We ran linear response in r2SCAN on ZrBeB [P63/mmc] and found that its λ is 0.44.